Simulation summary

NiZn, (110)-oriented film, about 8 Å thick, with Pt for the outermost Zn
functional: PBE
nearest-neighbor distance averaged over all atoms: 2.502 Å
out-of-plane distance between the outermost atoms: 5.877 Å
substituent–host nearest-neighbor distance in the film: 2.528 Å

hexagonal GePdTi(10$\bar{1}$0) surface [P$\bar{6}$2m], 3.8 Å film
functional: PBE
nearest-neighbor distance averaged over all atoms: 2.574 Å
film thickness (nucleus to nucleus): 2.567 Å
closest atom–atom distance: 2.531 Å

In3GaTe2Se2 [Cm], sheet, 1 layer
functional: PBE+D3(BJ)
nearest-neighbor distance averaged over all atoms: 2.655 Å
out-of-plane distance between the outermost atoms: 5.715 Å
a-axis lattice constant: 4.107 Å
b lattice parameter: 7.095 Å

chalcopyrite CGSe(110) surface [I$\bar{4}$2d], 9.9 Å film
functional: PBEsol
nearest-neighbor distance averaged over all atoms: 2.370 Å
film thickness (nucleus to nucleus): 8.694 Å
closest atom–atom distance: 2.309 Å